When a surface Co atom (bonded to 12 Co; 2.0 Å below the surface's top heavy atom; one of 16 alike) of Co(0001), with a full layer of H in fcc hollows is calculated with PBEsol ΔSCF on r²SCAN+rVV10 geometries (remark: its calibration, in a metal, may not carry over; about the mean of a spin-split line), the binding energy of the Co 2p3/2 photoemission line (zero at the Fermi level, calibrated using one measured line) is 778.34 eV.

When a surface Co atom (bonded to 7 Si, and to N of the adsorbate; 0.6 Å below the adsorbate-free surface's top heavy atom) beside intact adsorbed N2O on bare CoSi2(111), ending in a Si-Co-Si trilayer (coverage 0.91 per nm²) is calculated with RPBE ΔSCF on r²SCAN+rVV10 geometries (remark: its lab check passed, but had no case like this; its calibration, in a metal, may not carry over; at best metastable, as a reacted form is lower), the binding energy of the Co 2p3/2 photoemission line (zero at the Fermi level, calibrated using one measured line) is 778.66 eV.